Computed values

(V_S + F) near the interface of monolayer WS<sub>2</sub> with an overlying amorphous HfO<sub>2</sub> film, 1.5 Å into the monolayer WS2 from interface 1 / HSE06+D3(BJ) (remark: one site in one model) / net spin moment (charge state 0): 1 μB / length of the F atom's shortest bond, to W (charge state 0): 2.130 Å / intrinsic atomic orbital (IAO) charge of the F atom (charge state 0): -0.49 e / largest Hirshfeld spin of one atom, on W (charge state 0): 0.69 μB
one N atom on free-standing graphene with a divacancy whose 4 rim atoms each carry one H, where it lands / RPBE-D3(0) on r2SCAN+rVV10 geometries (remark: an electronic state is unsure) / net spin moment: 0.99 μB / size of the largest atomic moment that opposes the main one (in its PAW sphere): 0.12 μB / size of the largest atomic moment (in its PAW sphere): 0.43 μB
Ti adsorbed on free-standing single-layer 2H-WSe<sub>2</sub> with 2% biaxial compressive strain / DFT-HSE06 (remark: the same atoms are lower as another defect; such sites, shapes and spins missed their lab check) / net spin moment (charge -1): 5 μB / distance from the Ti atom to its nearest neighbour, Se (charge -1): 2.49 Å / height of the Ti atom above the sheet's outer atomic plane (charge -1): 1.60 Å / Bader charge of the Ti atom (charge -1): 0.78 e
interstitial O near the interface of amorphous ZrO2 on amorphous Al2O3, 2.6 Å into the amorphous Al2O3 from interface 2, bonded to 2 Al + 1 O at charge +2, bonded to 3 Al at charge -2 / DFT-HSE06 (remark: one site in one model; the defect moves or rebonds away from this site; its depth differs with its charge) / net spin moment (charge state -1): 1 μB / length of the O atom's shortest bond, to Al (charge state -1): 1.800 Å / intrinsic atomic orbital (IAO) charge of the O atom (charge state -1): -0.89 e / largest Hirshfeld spin of one atom, on O (charge state -1): 0.72 μB
V_As near the Al<sub>2</sub>O<sub>3</sub>/InAs(001) interface (In-terminated InAs), 8.2 Å into the InAs from interface 2, the lower cation-terminated (001) face of InAs against Al2O3, at a site bonded to 4 In / DFT-HSE06 (remark: one site in one model) / net spin moment (charge state +1): 0.00 μB / shortest distance across the vacancy, In-In (charge state +1): 3.15 Å
a Si dangling bond (backed by two N and one O) with Al in place of the Si near the interface of SiO2 on Si3N4, 0.7 Å into the amorphous Si3N4 from interface 2 / DFT-HSE06 (remark: one site in one model) / net spin moment (charge state 0): 0.00 μB / length of the Al atom's shortest bond, to O (charge state 0): 1.695 Å / intrinsic atomic orbital (IAO) charge of the Al atom (charge state 0): 1.27 e
an As dangling bond (backed by one As, one Ga and one In) with Se in place of the As near the interface of Al2O3 on As-terminated In0.5Ga0.5As(001), 0.9 Å into the In0.5Ga0.5As from interface 1, the upper As-terminated (001) face of In0.5Ga0.5As against Al2O3 / DFT-HSE06 (remark: one site in one model) / net spin moment (charge state -1): 1 μB / length of the Se atom's shortest bond, to Ga (charge state -1): 2.424 Å / intrinsic atomic orbital (IAO) charge of the Se atom (charge state -1): -0.33 e / largest Hirshfeld spin of one atom, on As (charge state -1): 0.66 μB
N vacancy with added OH near the interface of Si3N4 on the polar faces of GaN, 1.2 Å into the amorphous Si3N4 from interface 1, the Ga face, (0001), of GaN against Si3N4 / DFT-HSE06 (remark: one site in one model; the passivant doesn't stay bonded at the defect) / net spin moment (charge state 0): 0.00 μB
Ge dangling bond (backed by three O) with added NH2 near the interface of GeO2 on Ge(001), 3.6 Å into the amorphous GeO2 from interface 2 / DFT-HSE06 (remark: one site in one model) / net spin moment (charge state 0): 0.00 μB
Ga_As point defect near the interface of a coherent In<sub>0.5</sub>Ga<sub>0.5</sub>As epilayer on InP(001), 6.7 Å into the In0.5Ga0.5As from interface 1, at a site bonded to 2 Ga + 2 In / DFT-HSE06 (remark: one site in one model) / net spin moment (charge state -1): 1 μB / length of the Ga atom's shortest bond, to Ga (charge state -1): 2.414 Å / intrinsic atomic orbital (IAO) charge of the Ga atom (charge state -1): -0.33 e / largest Hirshfeld spin of one atom, on Ga (charge state -1): 0.23 μB
N on C's site with added H near the interface of nitrided SiO2 on the polar faces of 4H-SiC, 3.8 Å into the 4H-SiC from interface 1, the Si face, (0001), of 4H-SiC against nitrided SiO2 / DFT-HSE06 (remark: one site in one model; its depth differs with its charge) / net spin moment (charge state +2): 0.00 μB
F on N's site with added H near the interface of SiO2 on the polar faces of GaN, 3.2 Å into the GaN from interface 1, the Ga face, (0001), of GaN against SiO2 / DFT-HSE06 (remark: one site in one model; its depth differs with its charge) / net spin moment (charge state +2): 1 μB / largest Hirshfeld spin of one atom, on Ga (charge state +2): 0.32 μB
near-interface N vacancy in Si<sub>3</sub>N<sub>4</sub>/Si(111), 0.8 Å into the amorphous Si3N4 from interface 1, at a site bonded to 3 Si / DFT-HSE06 (remark: one site in one model) / net spin moment (charge state 0): 1 μB / shortest distance across the vacancy, Si-Si (charge state 0): 2.44 Å / largest Hirshfeld spin of one atom, on Si (charge state 0): 0.18 μB
P on Si's site with added H near the interface of HfO2/SiO2 on Si0.75Ge0.25(001) strained to Si, 7.3 Å into the Si0.75Ge0.25 from interface 1, the upper (001) face of Si0.75Ge0.25 against SiO2 / DFT-HSE06 (remark: one site in one model; the passivant doesn't stay bonded at the defect) / net spin moment (charge state +2): 0.00 μB
V_Ge near the interface of SiO<sub>2</sub> on a strain-relaxed Si<sub>0.25</sub>Ge<sub>0.75</sub>(001) substrate, 3.3 Å into the Si0.25Ge0.75 from interface 2, at a site bonded to 3 Ge + 1 Si / DFT-HSE06 (remark: one site in one model) / net spin moment (charge state +1): 1 μB / shortest distance across the vacancy, Ge-Ge (charge state +1): 2.84 Å / largest Hirshfeld spin of one atom, on Ge (charge state +1): 0.52 μB
N-decorated V_O near the interface between the (001) face of monoclinic HfO<sub>2</sub> and amorphous SiO<sub>2</sub>, 5.9 Å into the monoclinic HfO2 from interface 1 / DFT-HSE06 (remark: one site in one model) / net spin moment (charge state -1): 0.00 μB / length of the N atom's shortest bond, to Hf (charge state -1): 1.995 Å / intrinsic atomic orbital (IAO) charge of the N atom (charge state -1): -0.86 e
an As vacancy near the interface of HfO2 on GaAs(110), 7.1 Å into the GaAs from interface 1, the upper (110) face of GaAs against HfO2, at a site bonded to 4 Ga / DFT-HSE06 (remark: one site in one model) / net spin moment (charge state +2): 1 μB / shortest distance across the vacancy, Ga-Ga (charge state +2): 4.34 Å / largest Hirshfeld spin of one atom, on Ga (charge state +2): 0.18 μB
Ge on Si's site near the interface of HfO2/SiO2 on Si(001), 1.2 Å into the amorphous SiO2 from interface 2, the first interface of SiO2 with HfO2, at a site bonded to 4 O / DFT-HSE06 (remark: one site in one model) / net spin moment (charge state -1): 1 μB / length of the Ge atom's shortest bond, to O (charge state -1): 1.739 Å / intrinsic atomic orbital (IAO) charge of the Ge atom (charge state -1): 1.22 e / largest Hirshfeld spin of one atom, on Ge (charge state -1): 0.44 μB
SiO2 on Si0.75Ge0.25(001) strained to Si, Si dangling bond (backed by two Si and one Ge, a centre of the Pb family) with Al in place of the Si near the interface, 0.9 Å into the Si0.75Ge0.25 from interface 1 / DFT-HSE06 (remark: one site in one model) / net spin moment (charge state 0): 0.00 μB / length of the Al atom's shortest bond, to Si (charge state 0): 2.360 Å / intrinsic atomic orbital (IAO) charge of the Al atom (charge state 0): 0.23 e
near-interface O vacancy in SiO<sub>2</sub>/Ge(001), 2.8 Å into the amorphous SiO2 from interface 2, at a site bonded to 2 Si / DFT-HSE06 (remark: one site in one model) / net spin moment (charge state +1): 1 μB / shortest distance across the vacancy, Si-Si (charge state +1): 3.93 Å / largest Hirshfeld spin of one atom, on Si (charge state +1): 0.67 μB
interstitial fluorine near the interface between amorphous Al<sub>2</sub>O<sub>3</sub> and the underlying amorphous InGaZn<sub>4</sub>O<sub>7</sub>, 0.1 Å into the amorphous Al2O3 from interface 1, bonded to 1 Al + 1 Zn at charge +1, bonded to 2 Al at charge -1 / DFT-HSE06 (remark: one site in one model; the defect moves or rebonds away from this site) / net spin moment (charge state 0): 1 μB / length of the F atom's shortest bond, to Al (charge state 0): 1.894 Å / intrinsic atomic orbital (IAO) charge of the F atom (charge state 0): -0.56 e / largest Hirshfeld spin of one atom, on O (charge state 0): 0.69 μB
Fe_Te defect in a free-standing 2H-MoTe<sub>2</sub> monolayer / DFT-HSE06 (remark: such sites, shapes and spins missed their lab check) / net spin moment (charge +1): 3 μB / distance from the Fe atom to its nearest neighbour, Mo (charge +1): 2.61 Å / Bader charge of the Fe atom (charge +1): 0.33 e / distance from the Fe atom to its nearest neighbour, Mo (charge 0): 2.59 Å / Bader charge of the Fe atom (charge 0): 0.32 e / net spin moment (charge -1): 5 μB
N vacancy near the Si<sub>3</sub>N<sub>4</sub>/polar-Al<sub>0.25</sub>Ga<sub>0.75</sub>N interfaces, 1.5 Å into the amorphous Si3N4 from interface 1, the metal face, (0001), of Al0.25Ga0.75N against Si3N4, at a site bonded to 1 Ga + 2 Si / DFT-HSE06 (remark: one site in one model; the defect moves or rebonds away from this site) / net spin moment (charge state +1): 0.00 μB / shortest distance across the vacancy, Si-Si (charge state +1): 2.47 Å
an N vacancy near the interface of HfO2 on GaN(0001), 3.5 Å into the GaN from interface 2, the N face, (000-1), of GaN against HfO2, at a site bonded to 4 Ga / DFT-HSE06 (remark: one site in one model) / net spin moment (charge state +1): 0.00 μB / shortest distance across the vacancy, Ga-Ga (charge state +1): 2.98 Å
Ga substituting for Si near the a-SiO<sub>2</sub>/a-InGaZnO<sub>4</sub> interface, 5.7 Å into the amorphous SiO2 from interface 2, at a site bonded to 4 O / DFT-HSE06 (remark: one site in one model) / net spin moment (charge state -1): 0.00 μB / length of the Ga atom's shortest bond, to O (charge state -1): 1.784 Å / intrinsic atomic orbital (IAO) charge of the Ga atom (charge state -1): 1.21 e
an N vacancy near the interface of amorphous Al2O3 on amorphous Si3N4, 5.2 Å into the amorphous Si3N4 from interface 2, at a site bonded to 3 Si / DFT-HSE06 (remark: one site in one model) / net spin moment (charge state +1): 0.00 μB / shortest distance across the vacancy, Si-Si (charge state +1): 2.59 Å
V_P-H complex near the interface of Al<sub>2</sub>O<sub>3</sub> on In-terminated InP(001), 2.0 Å into the InP from interface 1, the upper cation-terminated (001) face of InP against Al2O3 / DFT-HSE06 (remark: one site in one model) / net spin moment (charge state 0): 0.00 μB / length of the H atom's shortest bond, to In (charge state 0): 1.738 Å / intrinsic atomic orbital (IAO) charge of the H atom (charge state 0): -0.16 e
C on O's site with added H near the interface of amorphous SiO2 on β-Ga2O3(-201), 3.2 Å into the β-Ga2O3 from interface 1 / DFT-HSE06 (remark: one site in one model) / net spin moment (charge state +2): 1 μB / largest Hirshfeld spin of one atom, on C (charge state +2): 0.42 μB
interstitial boron near the interface between amorphous Al<sub>2</sub>O<sub>3</sub> and the underlying amorphous InGa<sub>3</sub>Zn<sub>2</sub>O<sub>8</sub>, 1.4 Å into the amorphous InGa3Zn2O8 from interface 2, bonded to 4 O at charge +3, bonded to 1 Ga + 2 O at charge +1 / DFT-HSE06 (remark: one site in one model) / net spin moment (charge state +2): 1 μB / length of the B atom's shortest bond, to O (charge state +2): 1.274 Å / intrinsic atomic orbital (IAO) charge of the B atom (charge state +2): 0.36 e / largest Hirshfeld spin of one atom, on B (charge state +2): 0.35 μB
an O vacancy with added 2 H near the interface of amorphous Al2O3 on amorphous SiO2, 2.6 Å into the amorphous Al2O3 from interface 1 / DFT-HSE06 (remark: one site in one model; the passivant doesn't stay bonded at the defect) / net spin moment (charge state +3): 1 μB / largest Hirshfeld spin of one atom, on Al (charge state +3): 0.48 μB
Si vacancy near the Si<sub>2</sub>N<sub>2</sub>O/Si(001) interface, 2.1 Å into the Si from interface 2, at a site bonded to 4 Si / DFT-HSE06 (remark: one site in one model) / net spin moment (charge state +1): 1 μB / shortest distance across the vacancy, Si-Si (charge state +1): 2.55 Å / largest Hirshfeld spin of one atom, on Si (charge state +1): 0.48 μB
one Br atom on free-standing graphene with one divacancy (V2), at the transition state for passing through / RPBE-D3(0) on r2SCAN+rVV10 geometries (remark: bonds of the sheet break open) / net spin moment: 1 μB